Formula & Symmetry & Method & Elastic stiffness constant C33 [GPa] & Elastic stiffness constant C44 [GPa] & Poisson's ratio from the Hill-averaged bulk and shear moduli & vL (polycrystal) [km s⁻¹] & Polycrystalline transverse sound velocity [km s⁻¹] & ΘD (elastic) [K] \\
\hline
hexagonal Mo2BP & P6_3/mmc & DFT (PBEsol) & 358.7 & 210.8 & 0.294 & 7.332 & 3.963 & 566.0 \\